Simulation summary

DFT (PBEsol) gives trigonal Cr₂MoN₄Zr [P3̄m1] (P3m1 configuration, 25% heteroatomic pairs) (remark: doubtful: the run may have ended in a false, metastable or unconverged electronic or spin state) a DOS within ~0.4 eV of EF of 0.615 states/eV per atom and an energy measured from that of the P3m1 ordering with an unlike-pair fraction of 12% of 13.93 meV/atom.

HSE06@PBE predicts that LaNbSe4 [I41/a] (-1% biaxial strain in the (001) plane) has a theoretical smallest direct gap of 1.787 eV.

GFN1-xTB (tight binding) gives monoclinic GeN₈Si₄Sn [Pm] ((001) in-plane biaxial strain of -2%) an atomic volume of 11.5 Å^3/atom.

PET-MAD-S 1.6 (machine-learned potential) gives ThCr2Si2-type As₂LaPd₂ ((001) in-plane biaxial strain of +1.5%) an atomic volume of 19.8 Å^3/atom.

PET-MAD-S 1.6 (machine-learned potential) gives trigonal Cl₂INa₃ [P3̄m1] ((0001) in-plane biaxial strain of +1.6%) (remark: without LO-TO splitting) a highest Γ-point phonon frequency of 208 cm^-1.

DFT (PBE) gives rhombohedral ordered In₀.₅Al₀.₅N [R3m] (fixed GaAlN₂ cell) an average nearest-neighbor distance ⟨dNN⟩ of 1.863 angstrom and a mean distance between the indium site and the 4 closest atoms of 2.030 angstrom.

DFT (PBEsol) predicts that B-tantala (remark: doubtful: it includes the strain energy of another functional's geometry) has a formation energy from the elements of -2.85 eV per atom. Measurements on Ta2O5 (phase not stated) find a formation enthalpy of -2091.6 kJ/mol (298 K).

DFT (PBE) predicts that tetragonal AlAuC₂Mn₆ [P4/mmm] has a net magnetic moment μ of 1.13 μB per atom.